DFT results

A pair of substitutional ruthenium atoms on the Al sublattice of cubic aluminium (space group Fm3̄m) (108-site supercell, pair separation 3.12 Å, lattice-site separation 2.82 Å, 4 common host neighbors) was studied in r²SCAN (remark: this method missed its lab check on indium's pairs in Cu and Ag; the interaction reaches far, so further shells and periodic images may matter; may not be converged with the k-mesh), where its Eb (positive if bound) equals 0.055 eV.
The reaction BH* → B* + H* (decomposition of an adsorbed fragment; the group's H moves to a surface Ge atom that is bonded to its site) bridging neighbouring atoms of two dimers in one row (Si and Si) on otherwise bare Si₀.₅Ge₀.₅(001)-2×1 surface, biaxially strained by −2.0% to match the in-plane lattice of Si (2.36 nm² slab cell) was studied in rev-vdW-DF2//r2SCAN+rVV10 (remark: not checked against measurements; one random arrangement of the alloy; the reference surface relaxed to a lower form; the surface rearranged as it relaxed), where its net energy change on reaction, ΔE equals 0.70 eV.
An O atom (bonded to 3 Al at 1.80 to 1.87 Å; 2.7 Å from the defect's centre; 4.6 Å into the amorphous Al2O3 from the interface) at an O vacancy (charge +2; 4.4 Å into the amorphous Al2O3 from the interface) in a stack of amorphous SiO₂ with an amorphous Al₂O₃ overlayer was studied in HSE06 ΔSCF (remark: atoms' shifts narrowly missed their lab check; one small model of the interface; includes a wider rearrangement of the stack), where its O 1s binding energy shift with respect to the same atom without the defect equals 2.99 eV.
A Ga atom (bonded to 4 O at 1.81 to 1.89 Å) in amorphous In-Ga-Zn oxide (In:Ga:Zn = 3:1:2) (defect-free, quenched sample 6) was studied in r²SCAN (remark: such values missed their lab check; a learned potential made the glass), where its nuclear quadrupole coupling constant C_Q of ⁷¹Ga equals -16.2 MHz and its η (EFG) equals 0.72.